Crystal	Symmetry	Case	Functional	Remark	Result
1 ML H(fcc)/Ru(0001)	-	C atom (bonded to 2 H, N and C; one of 2 alike) of intact adsorbed SiH3(NEt2), adsorbed at an areal density of 0.99/nm²	PBEsol ΔSCF on r2SCAN+rVV10 geometries	its lab check passed, but had no case like this	C 1s core-level binding energy (CLBE, Fermi-level reference, aligned to one measured peak) 285.57 eV
thermal ALD of TiN on N/Ti-terminated TiN(100) from Ti(CH3)2Cp2, then (CH3)2NNH2	-	doses: 10 Pa for 2 s then 100 Pa for 10 s, with 5 s purges	a mean-field microkinetic model on RPBE//rev-vdW-DF2 (worse than guessing on published processes)	this model missed its lab check; the model lacks some of a nitride's states, so a lack of growth may be false; the model has no sink for the precursor's carbon, so any that stays limits growth; no growth of TiN; that may be false, as this functional puts deposition too far uphill	net growth per cycle (GPC) of N at 100 °C 0.00 atoms/nm²; net growth per cycle (GPC) of Ti at 100 °C 0.00 atoms/nm²; net growth per cycle (GPC) of N at 200 °C 0.00 atoms/nm²; net growth per cycle (GPC) of Ti at 200 °C 0.00 atoms/nm²; net growth per cycle (GPC) of N at 300 °C 0.00 atoms/nm²; net growth per cycle (GPC) of Ti at 300 °C 0.00 atoms/nm²
O₂ adsorbed on the Al/Cu-terminated (001) surface of η2-CuAl, indexed with b < c < a	-	-	RPBE//rev-vdW-DF2	the same calculation in rev-vdW-DF2 missed its lab check; some starts fell apart, so it may be short-lived	ΔE_ads (negative for stable adsorption) -2.81 eV; E_f (vs. H₂O(g), H₂(g)) 1.91 eV
gaseous Cu(NH2)	-	name: amidocopper	binary-encounter-Bethe (BEB) theory on G0W0 levels//ωB97X-D3(BJ)	not checked against measurements	peak total electron-impact ionisation cross-section 7.17 Å²; position of the maximum in the electron ionisation cross-section 102 eV
NH₃* → NH₂* + H* on Rh(111) precovered with 3.0 PF₃/nm²	-	surface cell area 1.01 nm²	r2SCAN+rVV10//rev-vdW-DF2	the same calculation in rev-vdW-DF2 missed its lab check on clean surfaces' barriers; the slab's lower magnetic state isn't used	transition-state energy relative to the adsorbed reactant 1.43 eV; reverse barrier height, Eb,rev, from products at infinite separation on the surface 1.30 eV; difference in gas-referenced transition-state energy between the covered and clean surfaces (covered − clean) -0.08 eV
aqueous [CrO3(C2H5NO2)]	-	tetrahedral, singlet, ligand bound by 1 carboxyl O, protonated at amine N; ligand, in any protonation state: glycinate	ωB97M-V/SMD//B3LYP-D4 with no outer waters	-	orbital energy of the HOMO -10.847 eV; lowest unoccupied MO energy (orbital may be spatially diffuse) -0.821 eV; solvation free energy (continuum model) -188.4 kJ/mol; molecular electric dipole moment 17.42 D
amorphous In-Zn oxide (In:Zn = 1:3)	-	O atom (bonded to 1 In and 3 Zn; 2.94 Å from the defect) at an O vacancy (charge +2; the missing O was bonded to 1 In and 3 Zn; nearest metals Zn at 2.3 Å, Zn at 2.3 Å, Zn at 2.5 Å, In at 2.5 Å and Zn at 3.1 Å)	r2SCAN meta-GGA	such values missed their lab check; a learned potential made the glass; includes a lasting rearrangement of the glass	¹⁷O NMR quadrupolar coupling parameter C_Q 2.61 MHz; asymmetry ηQ of the quadrupole coupling tensor 0.64
H at an interstitial site near the interface of nitrided SiO₂ on 4H-SiC(112̄0)	-	depth 3.7 Å in 4H-SiC (interface 1), coordination 1C+1Si for q = +1, 3Si for q = -1	HISS	one site in one model; shallow levels aren't counted	stable charge state at the VBM of 4H-SiC 1 e; stable charge state at the CBM of 4H-SiC -1 e
initially bare ZrN(100) after substitution of 4.8 N per nm², each by 2 O	-	removal of one surface atom as NO(g), 0.84 nm² surface cell	rev-vdW-DF2//r2SCAN+rVV10	not checked against measurements; a rebuilt layer, which a real surface needn't reach; an upper bound	lowest-energy removal cost among the sites examined, any ligands taken off the surface 9.21 eV
amorphous Al2O3 on monolayer MoS2	-	S atom (bonded to 3 Mo at 2.36 to 2.37 Å; 3.2 Å from the defect's centre; 1.4 Å into the monolayer MoS2 from the other interface) at an S vacancy (charge -2; spin moment 2 μB; 1.6 Å into the monolayer MoS2 from the interface) in a stack	r2SCAN ΔSCF on HSE06+D3(BJ) geometries	atoms' shifts narrowly missed their lab check; one small model of the interface; the mean of any spin-split line	S 2p chemical shift relative to the same atom in the absence of the defect -1.06 eV
unterminated amorphous InGaZnO₄	-	one impact of a neutral 15 eV Ar atom, incidence along the surface normal, lateral distance 0.86 Å to the O atom 2.0 Å below the top and 1.02 Å to the Zn atom 2.0 Å below the top, slab temperature 0 K	r2SCAN molecular dynamics	the total energy wasn't well conserved; one trajectory, not a mean; a learned potential made the glass	residual kinetic energy of the retained atoms when the run ends at 545 fs 3.43 eV; final ΔE_pot (t = 545 fs) 3.45 eV; cumulative energy removed by heat-bath damping at the end of the run (t = 545 fs) 4.59 eV
product complex of the gas-phase reaction Ru(cyclo[CHCHCHCHN])(EtCp) + Si(CH3)(OSiH3)3 → Ru(cyclo[CHCHCHCHN])(CH3) + Si(OSiH3)3(cyclo[C(CH2CH3)CHCHCHCH])	-	singlet; second reactant: a molecular model of a methyl; surface modeled: a low-k organosilicate	ωB97X-D3(BJ)	-	d(Si–C) for the bond formed by the reaction 1.87 Å; Mayer bond order for the silicon–carbon bond established in the course of the reaction 0.94
non-crystalline HfO₂ layer over a non-crystalline In₃GaZn₂O₈ underlayer	-	O atom (bonded to 1 H at 0.99 Å, 1 Zn at 2.17 Å, 1 In at 2.18 Å and 1 Hf at 2.28 Å; bonded to the added H; 0.5 Å into the amorphous In3GaZn2O8 from the interface) at an O vacancy with added 2 H (charge +2; 0.4 Å into the amorphous In3GaZn2O8 from the interface) in a stack	r2SCAN ΔSCF on HSE06 geometries	atoms' shifts narrowly missed their lab check; one small model of the interface	O 1s chemical shift from the average binding energy in the bulk-like region of the amorphous In₃GaZn₂O₈ in the absence of the defect 2.08 eV
monoclinic hafnium(IV) oxide	-	titanium-sulfur pair (Ti_Hf–S_O), charge -1, spin 1/2, on the O site with 3 Hf at a mean 2.08 Å, about C1 symmetry, nucleus: Hf with 7 O at 2.04 to 2.25 Å, 3.24 Å from the atom with the most spin	HSE06 hybrid DFT	hardly checked against measurements for such a metal; the isotropic part lacks core polarization	isotropic hyperfine coupling constant of ¹⁷⁷Hf 8.17 MHz; axial part (A∥ − A_iso)/2 of the ¹⁷⁷Hf hyperfine tensor -0.26 MHz
BeTe (beryllium telluride)	F4̄3m	under uniaxial tension along [100], all other stress components relaxed	r2SCAN meta-GGA	-	strain perpendicular to both the pulling direction and [010] at 15% axial extension -2.8 %; strain perpendicular to both the pulling direction and [010] at 17.5% axial extension -3.1 %; strain perpendicular to both the pulling direction and [010] at 20% axial extension -3.3 %; strain perpendicular to both the pulling direction and [010] at 22.5% axial extension -3.4 %; strain perpendicular to both the pulling direction and [010] at 25% axial extension -3.5 %; strain perpendicular to both the pulling direction and [010] at 27.5% axial extension -3.6 %
coordination of the CH₂N₅⁻ anion to [Pd(CH₃N₅)(OH)(H₂O)₂]⁺ in water to yield neutral [Pd(CH₂N₅)(CH₃N₅)(OH)(H₂O)] and release one H₂O	-	ligand, in any protonation state: 5-aminotetrazolate	r2SCAN-D4/SMD//B3LYP-D4 with no outer waters	the same calculation in ωB97M-V/SMD missed its lab check; the method's mean absolute error on like measurements is 10.1 log units	log K for binding at 25 °C 13.4
Si(100)-2×1 with the dangling bond of every dimer atom saturated by one I	-	etch step (*Si)2(*SiI)SiI + H(g) → Si-H-Si, with the radical bridging the two atoms whose bond has parted (H• breaking the Si-Si back bond), 1.18 nm² surface cell	r2SCAN+rVV10	includes the strain of a crowded layer	Si–H distance of the newly created bond at the product geometry 1.60 Å
Q³ α-cristobalite SiO₂(101) surface (4.9 SiOH nm⁻²)	-	band of the bend of OH bonded to In (mixed with the torsion of OH bonded to Si; Si-O stretch of OH bonded to In and Si; 2 modes per cell) at the reacting site before the step In-O-H* + HfCl4 → In-O-HfCl3* + HCl (earlier: InMe3 binds at O-H and loses Me as CH4, then H2O replaces the grafted group's Me with OH, releasing CH4 (twice)), cell area 1.6 nm²	r2SCAN+rVV10	-	proportion of the band due to the named motion 50 %
amorphous In-Ga oxide (In:Ga = 1:5)	-	Ga atom (bonded to 5 O; 3.93 Å from the defect) at an O vacancy holding one H (charge -1; as H on metal; the missing O was bonded to 4 Ga; nearest metals Ga at 1.4 Å, Ga at 1.8 Å, Ga at 2.3 Å, Ga at 2.5 Å and Ga at 3.3 Å)	r2SCAN meta-GGA	not checked against measurements; a learned potential made the glass; it may ionize in a larger cell; metals trap two of the electrons, and in HSE06 such forms are almost never as stable as charge +1; without the cell's charged background, about 0.2 eV higher per unit of positive charge; with the core hole its sign may differ	Ga 1s binding energy shift in the initial-state approximation, relative to the Ga mean in the pristine film -0.10 eV; change in the atom's initial-state Ga 1s binding energy on introducing the defect -0.07 eV
pristine monoclinic ZrO₂(1̄11)	-	Si atom (in C3H9Si; bonded to 3 C, and to O of the surface) of reacted SiMe3(OMe) (split into C3H9Si (on O) and CH3O (on Zr)), adsorbed at an areal density of 0.75/nm²	r2SCAN ΔSCF on r2SCAN+rVV10 geometries	not checked against measurements; other products may be lower	core-level Si 2p3/2 binding-energy shift (relative to Si bonded to O and 3 C in gaseous SiMe3(OMe)) -0.30 eV; initial-state part of the Si 2p3/2 shift (relative to Si bonded to O and 3 C in gaseous SiMe3(OMe)) 0.84 eV; final-state (screening) part of the Si 2p3/2 shift (relative to Si bonded to O and 3 C in gaseous SiMe3(OMe)) -1.14 eV
(101̄0)-oriented β-Si₃N₄ with surface concentrations of 4.5 × 10¹⁴ NH₂/cm² and 4.5 × 10¹⁴ NH/cm²	-	C atom (bonded to 3 H and In; C-In 2.21 Å; one of 2 alike) of intact adsorbed InMe3, adsorbed at an areal density of 0.76/nm²	r2SCAN ΔSCF on r2SCAN+rVV10 geometries	not checked against measurements	C 1s core-level shift relative to C bonded to 3 H and In in gas-phase InMe3 -1.70 eV; ground-state (initial-state) contribution to the C 1s binding-energy shift relative to C bonded to 3 H and In in gaseous InMe3 -0.62 eV; ΔBE_FS(C 1s) vs. C bonded to 3 H and In in gas-phase In(CH3)3 -1.08 eV
Mo	Im-3m	Ta-O pair (Ta on Mo's site and interstitial O), 108-site supercell	PBEsol on rescaled r2SCAN geometries	not checked against measurements	Eb of the most stable configuration found (Eb > 0 for attraction) 0.277 eV
bare diamond(100), with symmetric dimers (2×1)	-	etch step NF3(g) → F (on 1 C) + NF2 (near the surface, with no covalent bond to it) (NF3 breaking its N-F bond), 1.01 nm² cell	rev-vdW-DF2//r2SCAN+rVV10	not checked against measurements; a structure isn't fully relaxed; its electronic state is in doubt; r2SCAN+rVV10's magnetism here may be an artefact	product energy minus the sum of the isolated reactant energies -1.63 eV
Ti (titanium)	P6₃/mmc	vacancy-mediated lithium diffusion, substituting for Ti, as a complex with a vacant Ti site	PBEsol on r2SCAN geometries	the same calculation in r2SCAN missed its lab check on differences between solutes; a structure wasn't relaxed in its final electronic state	diffusion activation energy at the equilibrium vacancy concentration 2.60 eV; activation energy for diffusion with a frozen-in vacancy concentration 0.39 eV